{"formula": "RbTh₂P₃", "sg": "P-3m1", "xc": "HSEsol", "magnetic moment per atom [Bohr magnetons per atom]": 0.0}
{"formula": "Sc7HfV7O29(CO3)", "sg": "Cm", "xc": "hybrid DFT (HSE06)", "magnetic moment per atom [Bohr magnetons per atom]": 0.0}
{"formula": "Li2CdSnS4", "sg": "C2", "case": "(001) surface", "xc": "HSE06, as a correction to r²SCAN+rVV10", "ionisation energy (IE) of the most stable crystal face calculated with HSE06 [eV]": 7.34, "EA (HSE06) [eV]": 4.45}
{"formula": "SrZr₄N₅", "sg": "C2/m", "xc": "a learned potential, at 300 K with vibrations, on a structure that the potential relaxed and DFT didn't", "vibrationally corrected equilibrium volume at 300 K (machine learning interatomic potential) [Å³ per atom]": 12.85}
{"formula": "Ba₃Pt₇Au₈(21-31) slab", "sg": "P-62m", "xc": "DFT (r2SCAN)", "surface energy γ [J/m2]": 1.2}
{"formula": "yttrium monoiodide", "sg": "P4/nmm", "xc": "r²SCAN+rVV10", "magnetic moment per atom [Bohr magnetons per atom]": 0.0}
{"formula": "LaBiO₄", "sg": "C2/c", "xc": "DFT (r2SCAN)", "theoretical density [g/cc]": 7.84, "energy above the lowest-energy combination of other phases [meV per atom]": 45, "cohesive energy [eV atom⁻¹]": 5.06}
{"formula": "manganese(II) metasilicate clinopyroxene", "xc": "r²SCAN+U", "theoretical density [g/cc]": 3.78, "energy above the lowest-energy combination of other phases [meV per atom]": -1, "observed": "density = 3.819 g/cm³ (primitive clinopyroxene)"}
{"formula": "Rb₂CdO₂", "sg": "P2₁/c", "xc": "DFT (r2SCAN)", "E_f [eV atom⁻¹]": -1.2}
{"formula": "SrCu₂GeSe₂S₂", "sg": "P3₁21", "xc": "a search for surface states (r²SCAN)", "calculated energy range of the band gap covered by surface states [eV]": 0.01, "calculated energy by which filled surface states extend into the bandgap [eV]": 0.01, "calculated intrusion of empty surface bands into the bulk gap [eV]": 0.00}
{"formula": "Li2CaHf2N4", "sg": "R-3m", "xc": "r²SCAN+rVV10", "theoretical density [g/cc]": 7.71, "energy above the lowest-energy combination of other phases [meV per atom]": 0, "cohesive energy [eV atom⁻¹]": 5.86}
{"formula": "TiNbS", "sg": "P4/nmm", "xc": "DFT (r2SCAN)", "theoretical density [g/cc]": 5.57, "energy above the lowest-energy combination of other phases [meV per atom]": 74, "cohesive energy [eV atom⁻¹]": 5.72, "DOS(EF) [per eV per atom]": 0.55}